DFT results

Formula & System & Theory & Remark & Theoretical E_gap(Γ) for a sheet supercell of 72 atoms [eV] \\
\hline
one H2S molecule on free-standing monolayer H-phase MoS2 with a hole of one hexagonal ring (three Mo and three S columns) & chemisorbed in dissociated form & r2SCAN+rVV10 & one such state, which may not be the lowest & 0.34 \\